First-principles data

Task: estimate the HSE06 on r2SCAN geometries result for a Zn atom (neighbours O at 1.97, 1.98, 1.99, 2.20 and 2.33 Å; nearest metal Ga at 2.90 Å; 4.15 Å from the defect) at an O vacancy with one H 2.5 Å away (charge 0; as H on metal; the missing O was bonded to 2 Ga and 1 Zn; the metals nearest to the vacant site are Ga at 1.7 Å, Ga at 1.8 Å, Zn at 2.4 Å, Ga at 2.9 Å and Ga at 3.1 Å) in amorphous Ga-Zn oxide (Ga:Zn = 5:1) (remark: not checked against measurements; a learned potential made the glass; the isotropic part lacks core polarization; this form is never the stable one in HSE06).
Answer: isotropic HFCC of ⁶⁷Zn 8.2 MHz, zinc-67 principal hyperfine parameter A of smallest magnitude 7.5 MHz, ⁶⁷Zn hyperfine tensor eigenvalue of second-largest magnitude 7.7 MHz and ⁶⁷Zn hyperfine tensor eigenvalue of greatest magnitude 9.3 MHz

Task: estimate the HSE06 on r2SCAN geometries result for a Zn atom (neighbours O at 1.91, 2.00 and 2.09 Å; nearest metal Zn at 2.61 Å; 2.27 Å from the defect) at an O vacancy holding one H (charge 0; as H on metal; the missing O was bonded to 1 Ga and 3 Zn; nearest metals Ga at 2.0 Å, Zn at 2.0 Å, Zn at 2.3 Å, Zn at 2.4 Å and Ga at 3.6 Å) in amorphous gallium-zinc oxide (1:2 Ga:Zn) (remark: not checked against measurements; a learned potential made the glass; the isotropic part lacks core polarization; this form is never the stable one in HSE06).
Answer: isotropic HFCC of ⁶⁷Zn 332 MHz, zinc-67 principal hyperfine parameter A of smallest magnitude 319 MHz, ⁶⁷Zn hyperfine tensor eigenvalue of second-largest magnitude 320 MHz and ⁶⁷Zn hyperfine tensor eigenvalue of greatest magnitude 358 MHz

Q: What does DFT-r2SCAN give for a Zn atom (neighbours O at 1.88, 1.93 and 1.98 Å; nearest metal Ga at 2.66 Å; 4.66 Å from the defect) with the most spin in its sphere at an O vacancy holding one H (charge 0; as H on metal; the missing O was bonded to 2 Ga and 1 Zn; nearest metals Ga at 1.7 Å, Zn at 2.0 Å, Ga at 2.3 Å, Zn at 3.2 Å and Ga at 3.3 Å) in non-crystalline In–Ga–Zn oxide with [In]:[Ga]:[Zn] = 1:3:6 (remark: not checked against measurements; a learned potential made the glass; the isotropic part lacks core polarization; this form is never the stable one in HSE06)?
A: The isotropic HFCC of ⁶⁷Zn is 307 MHz, the zinc-67 principal hyperfine parameter A of smallest magnitude is 293 MHz, the ⁶⁷Zn hyperfine tensor eigenvalue of second-largest magnitude is 294 MHz and the ⁶⁷Zn hyperfine tensor eigenvalue of greatest magnitude is 334 MHz.